First-principles data

compound	space group	method	remark	result
InS₆Sb₃	Cmc2₁	r2SCAN+rVV10	-	hole mass (along a) 2.2 m_e; hole mass (along c) 4.1 m_e; hole mass (along b) 4.7 m_e
Mn₃Si₂Te₆	P3̄1c	r2SCAN+rVV10	-	band centre from the valence band top (filled shells, Te 5p) -2.79 eV
Au₅NbPd₆	Cmmm	r²SCAN	-	resistivity times mean free path along worst axis 23.8 ×10⁻¹⁶ Ω m²
GaHf₃N₂	P6₃/mmc	r²SCAN	-	electrons per atom (filled shells, Ga 4s) 1.1; band centre from the Fermi level (filled shells, Ga 4s) -6.29 eV; electrons per atom (filled shells, Ga 4p) 2.2; band centre from the Fermi level (filled shells, Ga 4p) -2.70 eV; electrons per atom (filled shells, Hf 5d) 2.6; band centre from the Fermi level (filled shells, Hf 5d) -3.38 eV
CeCrF5	C2/c	r2SCAN+U shifted to the HSE06 gap	-	onset of direct absorption at 1 per μm 3.92 eV; calculated onset above band gap 0.15 eV; onset of direct absorption at 10 per μm 4.03 eV; direct absorption at 589 nm 0.00 per μm; efficiency of an ideal solar cell 0.5 μm thick by direct absorption 0.1 %
AlB₂Sc₂	Cmmm	r²SCAN	-	plasma frequency 3.91 eV; rms Fermi velocity 5.46 ×10⁵ m/s; resistivity times mean free path 18.8 ×10⁻¹⁶ Ω m²; lowest plasma frequency 3.28 eV; highest plasma frequency 4.92 eV; resistivity times mean free path along best axis 12.4 ×10⁻¹⁶ Ω m²
DyS₄TbTl₂	P2/m	r2SCAN+rVV10	4f levels left out	energy above hull 0.0 meV/atom; density 6.92 g/cm³; formation energy with spin-orbit coupling -1.700 eV/atom
MnO₃Ti	Cmcm	r2SCAN+U	-	electrons per atom (filled shells, Mn 3d) 5.2; band centre from the valence band top (filled shells, Mn 3d) -2.55 eV; electrons per atom (filled shells, Ti 3d) 2.0; band centre from the valence band top (filled shells, Ti 3d) -4.24 eV; electrons per atom (filled shells, O 2p) 5.0; band centre from the valence band top (filled shells, O 2p) -3.81 eV
Nb₆PtSn	Pm3̄	r²SCAN	-	mean spins with what they induce (Nb) 0.18 μB; mean spins with what they induce (Pt) 0.15 μB
VMoSi4	C2/m	r²SCAN	-	elastic constant (C11) 493 GPa; elastic constant (C12) 107 GPa; elastic constant (C13) 59.7 GPa; elastic constant (C22) 316 GPa; elastic constant (C23) 157 GPa; elastic constant (C33) 372 GPa
MgZr2Rh2	P4/mbm	r²SCAN	-	plasma frequency 3.46 eV; rms Fermi velocity 3.25 ×10⁵ m/s; resistivity times mean free path 14.5 ×10⁻¹⁶ Ω m²; lowest plasma frequency 2.80 eV; highest plasma frequency 3.75 eV; resistivity times mean free path along best axis 12.8 ×10⁻¹⁶ Ω m²
HfSbSn	P4/nmm	r²SCAN	-	bulk modulus 96 GPa